r2SCAN predicts that Zn2SiO4-V (Imma) has a lowest optical phonon frequency at Γ (imaginary shown as negative) of 84.37 1/cm, an average high-frequency dielectric constant of 3.616 and a direction-averaged n(0) of 1.902. As measured, it has a refractive index of 1.77 (beta (modified spinel), at 589 nm, greatest principal value).
HSE06 gives B5N2As3 (Imm2) a V/N of 10.1 Å³/atom.